Computed values

| formula | symmetry | functional | average electron effective mass [mₑ] |
|---|---|---|---|
| Ba6Zn6HfS14 | I4/mcm | r2SCAN | 1.50 |
| K4CePr3S8 | R-3m | r2SCAN+rVV10 | 0.66 |